When NbAl3 (space group I4/mmm) (D022 structure, under a constant hydrostatic pressure of 8 GPa, in tension along [001], other stresses relaxed, stress and strain counted from the hydrostatic state) is calculated with r2SCAN, the relative change in volume ΔV/V<sub>0</sub> under 1% tensile strain is 0.7 %, the relative change in volume ΔV/V<sub>0</sub> under 2.5% tensile strain is 1.8 %, the relative change in volume ΔV/V<sub>0</sub> under 5% tensile strain is 3.6 %, the relative change in volume ΔV/V<sub>0</sub> under 7.5% tensile strain is 5.6 %, the relative change in volume ΔV/V<sub>0</sub> under 10% tensile strain is 7.6 % and the relative change in volume ΔV/V<sub>0</sub> under 12.5% tensile strain is 9.6 %. We ran LAK ΔSCF on r²SCAN geometries on an O atom (of a hydroxyl; neighbours Zn at 2.03 Å (which has 4 O), Zn at 2.12 Å (5 O), In at 2.14 Å (5 O); H at 0.995 Å; 1.0 Å from the defect) at interstitial H (charge +1; as a hydroxyl; nearest metals Zn at 2.4 Å, Zn at 2.4 Å, Zn at 2.4 Å, Zn at 2.6 Å and In at 2.7 Å) in amorphous In-Ga-Zn oxide (In:Ga:Zn = 1:1:4) (remark: a learned potential made the glass; includes a lasting rearrangement of the glass; without the cell's charged background, about 0.2 eV higher per unit of positive charge) and found that its E<sub>B</sub>(O 1s) − ⟨E<sub>B</sub>(O 1s, defect-free film)⟩ is 1.09 eV.